First-principles data

crystal & case & functional & remark & Arrhenius activation energy of the reaction from the adsorbed state at 250 °C [eV] & log10 of the first-order rate constant for reaction of the adsorbed species, in s⁻¹, at 250 °C & lg(rf / s⁻¹) per site, reverse reaction excluded, T = 250 °C \\
\hline
a-HfO2 with a surface OH coverage of 6.7 per nm² & reaction [C5H7O2]* + HfCpCl3 → Cl* + [C5H7O2]Hf(C5H5)Cl2* (HfCpCl3 = trichloro(cyclopentadienyl)hafnium) at a full inhibitor layer of acetylacetone (enol) (bound by Hacac + OH* → C5H7O2* + H2O; 3.3 per nm²), 1.19 nm² cell, gas at 10 Pa & transition-state theory on optB88-vdW//r2SCAN+rVV10 & not checked against measurements; from a constrained structure, not a true saddle; one patch of a glass that a learned potential made; the true top may be higher; with estimated vibrations & 1.35 & -1.1 & -8.3 \\